Computed values

## Ba2CaMgN8 (space group C2)
TPSS results
remark: doubtful: it includes the strain energy of another functional's geometry
enthalpy of mixing ΔH_mix from the C2 end members BaCaN4 and BaMgN4: 29.67 meV per atom